Simulation summary

wurtzite MgSe, (10-10) surface, atoms: as cut by r2SCAN+rVV10 => ionisation potential from a semi-local functional 5.45 eV, electron affinity (semilocal DFT) 1.99 eV
YB2C2 in P4/mbm, (112) surface by PBEsol => workfunction 2.68 eV
triclinic Ba7SrNi8F32 in P1 by r2SCAN+U => shear elastic modulus 30 GPa, Young's modulus E 78 GPa
monoclinic Ca2Pd2Al in C2/c by LDA => net magnetization 0.00 μ_B/atom
monoclinic Pt4AlGe3 in Pm, (101) surface by r²SCAN => surface energy 1.41 J m⁻²
clinopyroxene CaZnGe2O6 by an optimally tuned hybrid (PBE-based) => tuned SR EXX fraction 29.5 %, WF spread Ω for the orbital used to tune the hybrid 1.02 Å²
monoclinic Zn16Si16CSb31 in C2, (31-1) surface by r²SCAN => surface energy 0.66 J m⁻²
Zn3Se2S in Cc by DD-RSH-CAM with spin-orbit coupling => calculated DD-RSH-CAM minimum direct gap minus fundamental gap 0.00 eV
Ni5O6 in C2/m by r²SCAN => net magnetization 0.00 μ_B/atom
tetragonal CuHg3Se4 in I-42m by r2SCAN+rVV10 => cell volume per atom 26.3 Å³ per atom
orthorhombic Mn2Ni5Ge in Pbam, (201) surface by the study of adsorption in BEEF-vdW (on RPBE's structures) => BEEF-vdW ensemble uncertainty in the O adsorption energy 0.25 eV
tetragonal In4PbBi3 in I4/mcm, (114) surface by r2SCAN+rVV10 => workfunction 4.17 eV
monoclinic Cu24PtTi3Mo4Se32 in Cm by HSE06 => calculated band gap 0.30 eV
D019 La3Al by r²SCAN => ρ_calc 5.95 g/cm³, energy above the convex hull of competing phases -26 meV/atom, cohesion energy 4.11 eV per atom, DOS at EF 1.15 per eV per atom [experimental value: density 5.971 g/cm³ (hexagonal, X-ray density)]
orthorhombic SrCu2O3 in Cmmm by r2SCAN+U => enthalpy of formation -1.59 eV per atom
Y3Pt4Ga7 in C2/m, no spin by r2SCAN+rVV10 => ρ_calc 10.12 g/cm³, cohesion energy 5.16 eV per atom, DOS at EF 0.419 per eV per atom
triclinic AgAsSe2 in P-1, spin polarisation off by r2SCANh => calculated minimum direct band gap 0.85 eV, ρ_calc 6.24 g/cm³ [experimental value: AgAsSe2 (rocksalt (B1), Fm-3m): band gap 0.9 eV]
monoclinic MgSn(AsO4)2 in C2/m by HSE06 with spin-orbit coupling where it matters, at 300 K => density of states effective mass for electrons mde with the HSE06 hybrid functional 0.40 m₀
orthorhombic Y3Ni7Ge4 in Immm by r²SCAN => cell volume per atom 15.2 Å³ per atom
Sc7NbMo12O48 in P1 by HSEsol => enthalpy of formation -2.50 eV per atom
GdCrO4 in I41/amd by r²SCAN => bulk elastic modulus 131 GPa
LuAlO3 in Pnma by the study of doping limits (r2SCAN, against HSE06's band edges) => n-type doping limit below the conduction band minimum 2.09 eV, EF − EV at the p-type doping limit 0.77 eV
monoclinic AgVOF4 in P2_1/c, (001) surface by r²SCAN => ionisation energy 7.41 eV
orthorhombic Ho3AlC3 in Pmma, (101) surface by r2SCAN+D4 => surface energy 1.48 J m⁻²
Tl2Se3 in P61 by r²SCAN => cell volume per atom 31.5 Å³ per atom
Mg2FeIr5B2 in P4/mbm by r2SCAN+rVV10 => net magnetization 0.00 μ_B/atom
GeSi3 in P-4m2, (101) surface by r²SCAN (remark: may be polar) => surface energy 1.49 J m⁻²
tetragonal Sr24CrHf3O32 in P4/mmm by r²SCAN => bulk elastic modulus 95 GPa
orthorhombic Na2W2O7 in Cmc2_1 by HSE06 => calculated minimum direct band gap 3.86 eV, calculated SOC-corrected band gap 3.53 eV
triclinic Ti4SnO10 in P-1 by r2SCAN+rVV10 => cell volume per atom 10.7 Å³ per atom
tetragonal Zn2SiSe4 in I-42m, start: r²SCAN by G0W0@r2SCAN => G0W0-corrected r2SCAN minimum direct band gap 3.68 eV, smallest vertical gap minus band gap by single-shot GW on r2SCAN orbitals 0.13 eV
rhombohedral ScWN3 in R3c by a fit to the RPA's screening (on r2SCAN's bands) => screening wavenumber 1.45 Å⁻¹